Task: estimate the SevenNet-l3i5 (machine-learned potential) result for the point defect Zr(Ti) in Ti-Ta-Ru compound TiTaRu2 in #123 (1-in-8 replacement).
Answer: substitutional energy 0.77 eV

Task: estimate the MACE-MPA-0+D3(BJ) (machine-learned potential) result for the point defect Si(Ge) in MgGeP2 (magnesium germanium phosphide) in #33 (1-in-8 replacement).
Answer: substitutional energy -0.54 eV

Task: estimate the r2SCAN result for Bi substituting for Ru in ZrRuO4 in Cmmm (1 in 4) (remark: doubtful: it includes the strain energy of another functional's geometry).
Answer: substitutional energy 0.49 eV

Task: estimate the r2SCAN result for the point defect In(Ge) (site 3 of 3) in ordered Ge1.5Si1.5N4 in #6 (1-in-6 replacement) (remark: doubtful: it includes the strain energy of another functional's geometry).
Answer: substitutional energy 3.46 eV

Q: What does r2SCAN give for the point defect O(N) in Ti2NBr in #187 (ε_biaxial = -1%, strain plane (0001) in the ordered-cell basis, doping level 1/9)?
A: The substitutional energy is -1.67 eV.

Task: estimate the PBE+D3(BJ) result for the point defect Al(Sn) in Na-Ag-Sn compound NaAgSn in #194 (1-in-12 replacement) (remark: doubtful: it includes the strain energy of another functional's geometry).
Answer: substitutional energy 0.61 eV

Q: What does PBEsol give for the point defect Si(C) in B1 hafnium carbide (1-in-27 replacement)?
A: The substitutional energy is 2.90 eV.

Task: estimate the vdW-DF-cx result for a vanadium substitutional on chromium in tungsten molybdenum chromium nitride (W2MoCrN4) in #164 (1-in-4 replacement) (remark: doubtful: it includes the strain energy of another functional's geometry).
Answer: substitutional energy -1.30 eV

Q: What does PW91 give for N substituting for O (site 2 of 4) in ZrSi3O8 in C2 (1 in 16) (remark: doubtful: it includes the strain energy of another functional's geometry)?
A: The substitutional energy is 5.27 eV.

Task: estimate the r2SCAN result for the point defect As(Se) in ordered PbSe0.5Te0.5 in #2 (1-in-8 replacement) (remark: doubtful: the cells may differ in a second way, such as a distortion that only some of them made, so their differences needn't come from the stated change).
Answer: substitutional energy 1.69 eV

Task: estimate the PET-OMat-S (machine-learned potential) result for the point defect Ge(P) (site 3 of 3) in ordered InP0.75As0.25 in #6 (1-in-12 replacement).
Answer: substitutional energy 1.14 eV

Task: estimate the PET-MAD-S 1.6 (machine-learned potential) result for the point defect N(C) in TaC (tantalum carbide) in #139 (-1.6% (001) epitaxial strain, dopant fraction 1/16).
Answer: substitutional energy -0.98 eV

Task: estimate the AM05 result for the point defect Br(Te) (next to 3 Ag and 1 As) in CuAgAs2Te2 in #31 (1-in-8 replacement) (remark: doubtful: it includes the strain energy of another functional's geometry).
Answer: substitutional energy -0.37 eV

Task: estimate the PET-OMAD-S (machine-learned potential) result for the point defect Sc(Hf) in HfSiO4 (hafnium silicate) in #65 (1-in-4 replacement).
Answer: substitutional energy 1.96 eV

Q: What does PBEsol+D3 give for the point defect Ge(Sb) (next to 4 Al) in Al5GaP4Sb2 in #1 (1-in-4 replacement) (remark: doubtful: it includes the strain energy of another functional's geometry)?
A: The substitutional energy is 0.33 eV.

Q: What does MS2 give for the point defect As(Se) in antifluorite lithium selenide (1-in-16 replacement) (remark: doubtful: it includes the strain energy of another functional's geometry)?
A: The substitutional energy is 3.33 eV.

Q: What does LDA give for the point defect P(Se) (site 1 of 3) in a sheet of Ta2PdS3Se3 (1-in-9 replacement) (remark: doubtful: it includes the strain energy of another functional's geometry)?
A: The substitutional energy is 1.26 eV.

Q: What does PET-OMat-S (machine-learned potential) give for the point defect As(P) (next to 6 Mn and 3 Ni) in manganese nickel phosphide (MnNiP) in #189 (1-in-9 replacement)?
A: The substitutional energy is 0.97 eV.

Q: What does PBE+D2 give for P substituting for S in Nb2SSe3 in P3m1 (1 in 4) (remark: doubtful: it includes the strain energy of another functional's geometry)?
A: The substitutional energy is 1.66 eV.

Q: What does r²SCAN+SOC give for Au substituting for Ag in B11 ZrAg in P4/nmm (1 in 16) (remark: doubtful: it includes the strain energy of another functional's geometry)?
A: The substitutional energy is -1.05 eV.

Task: estimate the PET-OMat-S+D3(BJ) (machine-learned potential) result for the point defect Cd(In) (next to 1 As and 3 P) in ordered In0.6Al0.4P0.4As0.6 in #8 (1-in-9 replacement).
Answer: substitutional energy 0.70 eV

Q: What does PET-OMat-S (machine-learned potential) give for the point defect Pt(Cu) in Cu-Al compound Cu2Al3 in #164 (1-in-12 replacement)?
A: The substitutional energy is -2.19 eV.

Q: What does PBE+D3 give for the point defect O(N) (next to 4 Ga) in ordered Ga1.5Al0.5NP in #8 (1-in-8 replacement) (remark: doubtful: it includes the strain energy of another functional's geometry)?
A: The substitutional energy is -1.37 eV.

Q: What does PET-OMAD-S (machine-learned potential) give for Hf substituting for Ti (15-fold site) in Ti3Co2NiSi3 in Amm2 (1 in 12)?
A: The substitutional energy is 0.11 eV.